First-principles data

| crystal | symmetry | system | method | remark | ¹³⁹La Fermi contact hyperfine coupling [MHz] | anisotropic HF constant b of ¹³⁹La (defined by A∥ = a + 2b) [MHz] |
|---|---|---|---|---|---|---|
| hexagonal La₂O₃ | P3̄m1 | oxygen vacancy defect, charge -1, spin 1/2, on the O site with 6 La at a mean 2.73 Å, about C3v symmetry, nucleus: La with 7 O at 2.37 to 2.82 Å, with the most spin, mean of 3 alike | HSE06 hybrid DFT | hardly checked against measurements for such a metal; this charge is never the stable one; the defect's images may have set the spin's place; the orbital term is left out, and may be large; the isotropic part lacks core polarization | -5.94 | 4.55 |